r2SCAN shifted to the HSE06 gap run on Al2UO6 [C2/m] finished: refractive index at long wavelengths = 2.19, electronic permittivity = 4.78, refractive index at 589 nm = 2.29, birefringence at long wavelengths = 0.217, birefringence at 589 nm = 0.269, Abbe number = 14